Simulation summary

[HSE06] tetragonal CaFeSn3 (I4mm): density of states within about 0.2 eV of the Fermi level = 0.398 states/eV per atom, spin polarisation near the Fermi level = -27.75 %, largest spin moment on one atom = 2.618 μB
[v2-sregTM] Zr2Al3, (110)-oriented film, film thickness ~9 Å, {210}-oriented with respect to the parent cubic axes, Sn in place of the outermost Al: density of states within about 0.2 eV of the Fermi level = 0.747 states/eV per atom
[PBEsol] rhombohedral RhCu5 (R32): density of states within about 0.2 eV of the Fermi level = 0.465 states/eV per atom, shear modulus (Hill average) = 58.95 GPa, Young's modulus (Hill average) = 159.8 GPa, elastic constant C11 = 278.8 GPa, elastic constant C12 = 163.0 GPa, elastic constant C13 = 117.3 GPa
[PBEsol] orthorhombic Sc2Si3 (Fdd2), (100) facet, film thickness 9.0 Å: density of states within about 0.2 eV of the Fermi level = 0.556 states/eV per atom
[MS-PBEl] WCr, (001)-oriented film, t ≈ 12 Å, outermost W atoms replaced with Mo: density of states within about 0.2 eV of the Fermi level = 0.856 states/eV per atom
[r2SCAN] orthorhombic SrZnGa2 (Cmcm), (010) facet, film thickness 10.6 Å (remark: doubtful): density of states within about 0.2 eV of the Fermi level = 0.327 states/eV per atom
[vdW-DF] tetragonal AgAl (P4/mmm), (100) facet, film thickness 4.3 Å: density of states within about 0.2 eV of the Fermi level = 0.449 states/eV per atom
[HISS] tetragonal In3BiTe4 (I4/mmm), (100) facet, film thickness 6.2 Å (remark: doubtful): density of states within about 0.2 eV of the Fermi level = 0.319 states/eV per atom
[PBEsol] Ti6RuFe, (100)-oriented film, t_film ≈ 11 Å, surface ∥ parent {110}_tet: density of states within about 0.2 eV of the Fermi level = 1.149 states/eV per atom
[HSE12s] Pt8In (I4/mmm), (100) surface, 8.4 Å film: density of states within about 0.2 eV of the Fermi level = 0.828 states/eV per atom
[r²SCAN+SOC] trigonal Nb4V2Mo3 (P-3m1): density of states within about 0.2 eV of the Fermi level = 1.031 states/eV per atom
[OFR2] tetragonal MoCo2Pt (I-4m2): density of states within about 0.2 eV of the Fermi level = 0.820 states/eV per atom, mean Fermi velocity = 2.619 10⁵ m/s, spin polarisation near the Fermi level = -9.95 %, largest spin moment on one atom = 1.410 μB
[r2SCAN] monoclinic Pd5Se (C2/m), (010) facet, film thickness 8.7 Å: density of states within about 0.2 eV of the Fermi level = 0.864 states/eV per atom
[r2SCAN] CoCu3In6 (P3m1): density of states within about 0.2 eV of the Fermi level = 0.307 states/eV per atom
[rev-vdW-DF2] tetragonal CaPt2GeSi (P4/nmm), (100) facet, film thickness 6.4 Å: density of states within about 0.2 eV of the Fermi level = 0.571 states/eV per atom
[HSEsol] orthorhombic MnFe3Co (Imm2): density of states within about 0.2 eV of the Fermi level = 0.357 states/eV per atom, spin polarisation near the Fermi level = -45.46 %